Computed values

crystal; space group; functional; formation energy [eV per atom]
Ge2 La3 Si4; C2/m; r2SCAN; -0.67
C10H15Br2N3Zn; P-1; r2SCAN+rVV10; -0.19